DFT results

Y₂Co₂B₂C (C2/m, No. 12) by r2SCAN meta-GGA => field gradient Vzz (B) 1.08 ×10²¹ V/m², field gradient's asymmetry (B) 0.72, quadrupole coupling size (B) 1.06 MHz, highest NQR line (B) 0.575 MHz, field gradient Vzz (C) -2.07 ×10²¹ V/m², field gradient's asymmetry (C) 0.33
CsBiCr₂O₈ (P3̄, No. 147) by r2SCAN meta-GGA => mean Bader basin volume (Cs) 35.7 Å³, mean Bader basin volume (Bi) 17.6 Å³, mean Bader basin volume (Cr) 7.4 Å³, mean Bader basin volume (O) 18.5 Å³
Cs3PbMn2Br9 (P-3m1) by r²SCAN+U+rVV10 => energy of formation -1.57 eV/atom
Hf₄AuC₂Bi (P6̄m2, No. 187) by r2SCAN meta-GGA => elastic constant (C11) 256 GPa, elastic constant (C12) 99.9 GPa, elastic constant (C13) 99.4 GPa, elastic constant (C33) 255 GPa, elastic constant (C44) 42.9 GPa
NaCaPO₄ (sodium calcium orthophosphate) (Cmcm, No. 63) by r2SCAN meta-GGA => theoretical least direct gap 5.57 eV
Cu₅Au₅Al₂ (C2/m, No. 12) by r2SCAN meta-GGA => plasma frequency 6.94 eV, rms Fermi velocity 9.65 ×10⁵ m/s, resistivity times mean free path 10.1 ×10⁻¹⁶ Ω m², lowest plasma frequency 6.82 eV, highest plasma frequency 7.10 eV, resistivity times mean free path along best axis 9.80 ×10⁻¹⁶ Ω m²
CaMnTi(PO4)3 (Cc) by r²SCAN+U => electrons per atom (filled shells, O 2p) 5.1, band centre from the valence band top (filled shells, O 2p) -3.99 eV
Ca₂PtB₁₀ (Pbam, No. 55) by r2SCAN meta-GGA => electrons per atom (filled shells, Pt 5d) 8.5, band centre from the Fermi level (filled shells, Pt 5d) -4.79 eV, electrons per atom (filled shells, B 2p) 2.6, band centre from the Fermi level (filled shells, B 2p) -4.84 eV
CsKGeSeS₂ (C2/m, No. 12) by r²SCAN+rVV10 => electrons per atom (filled shells, Cs 5p) 6.0, band centre from the valence band top (filled shells, Cs 5p) -7.58 eV, electrons per atom (filled shells, K 3p) 6.0, band centre from the valence band top (filled shells, K 3p) -13.00 eV, electrons per atom (filled shells, Ge 4s) 1.2, band centre from the valence band top (filled shells, Ge 4s) -9.53 eV
C7H7LiO4 (P21/c) by r²SCAN+rVV10 => hole density of states mass 10 m_e, effective density of valence states at 300 K 8.4e+20 per cm³, distance to the next valence band 0.00 eV
NaLi₂Mg₂SbO₆ (C2/m, No. 12) by r2SCAN meta-GGA => energy of formation -2.31 eV/atom
DySb (dysprosium monoantimonide) (Pm3̄m, No. 221), 121Sb Mössbauer spectroscopy by r²SCAN+rVV10 => isomer shift against InSb (Sb) 0.46 mm/s, quadrupole coupling (Sb) 0.00 mm/s
La₃ZrIn₁₂ (P4/mmm, No. 123) by r2SCAN meta-GGA => volume 25.9 Å³/atom
Sc₃Ta₂C₄ (C2/m, No. 12) by r2SCAN meta-GGA (remark: metallic, and in good metals electrons carry most of the heat) => bulk over shear modulus 1.34, longitudinal sound speed 6.63 km/s, transverse sound speed 4.06 km/s, mean sound speed 4.48 km/s, Debye temperature 561 K, minimum lattice thermal conductivity 1.4 W/(m K)
C9H7Br2NO2 (Cc) by r²SCAN+rVV10 => hole mass (along b) 2.0 m_e, hole mass (along a) 9.0 m_e
Te₆O₁₁Cl₂ (Cmcm, No. 63) by r²SCAN+rVV10 => mean electron mass 1.70 m_e